gaseous W(C2Me2)(CO)5, name: (2-butyne)pentacarbonyltungsten; ωB97X-D3(BJ); Hirshfeld partial charge on tungsten: 0.04 e; Hirshfeld charge on the 2-butyne ligand: 0.06 e; least positive net Hirshfeld charge on one coordinated CO: -0.07 e; most positive stockholder (Hirshfeld) charge on a single carbon monoxide ligand: 0.00 e
gaseous WCl5(NMe3), name: pentachloro(trimethylamine)tungsten; ωB97X-D3(BJ); Hirshfeld partial charge on tungsten: 0.49 e; minimum Hirshfeld charge on a single Cl atom: -0.18 e; max. Hirshfeld charge on one Cl atom: -0.10 e; q$_{Hirshfeld}$(NMe3): 0.21 e; Hirshfeld atomic spin population of tungsten: 0.76; least positive Hirshfeld spin population of any chlorine atom: -0.01
gaseous WO2(OtBu)2, name: bis(tert-butoxo)dioxotungsten; ωB97X-D3(BJ); Hirshfeld partial charge on tungsten: 0.85 e; charge from Hirshfeld population analysis on each terminal O bound to the central W: -0.37 e; Hirshfeld charge on each tert-butoxo ligand: -0.06 e